Q: What does r2SCAN+rVV10//rev-vdW-DF2 give for BN(CH₃)₂(ads) → N(CH₃)₂(ads) + B(ads) on the Mo(110) surface (remark: the same calculation in rev-vdW-DF2 missed its lab check)?
A: The activation barrier from the adsorbed reactant is 1.44 eV.

Q: What does RPBE//rev-vdW-DF2 give for CF₂O(ads) → CF₂(ads) + O(ads) on the Rh(211) surface?
A: The activation barrier from the adsorbed reactant is 0.85 eV and the energy of the transition state relative to the gas-phase reactant is 0.81 eV.

Q: What does rev-vdW-DF2 give for Ru(cyclo-C(CHCH₃)CHCHCHCH)* → Ru* + cyclo-C(CHCH₃)CHCHCHCH* on Ru(0001) (remark: this method missed its lab check; the barrier may be too low, as DFT didn't follow the whole path)?
A: The activation barrier from the adsorbed reactant is 0.45 eV.

Q: What does RPBE//rev-vdW-DF2 give for the surface reaction Ir(cyclo[CCHCHCHCH])(cod)(ads) → Ir(cod)(ads) + cyclo[CCHCHCHCH](ads) on Ir(111) (cod: 1,5-cyclooctadiene) (remark: the saddle has no imaginary mode on a rigid slab)?
A: The activation barrier from the adsorbed reactant is 0.46 eV.